{"formula": "ordered In0.25Al0.75As", "sg": "P-43m", "case": "Pb replacing Al, ordered alloy", "xc": "r2SCAN", "QTAIM charge of the Pb atom with the defect in the +1 charge state [e]": 0.63, "QTAIM charge of the Pb atom with the defect in the 0 charge state [e]": 0.61, "QTAIM charge of the Pb atom with the defect in the -1 charge state [e]": 0.61}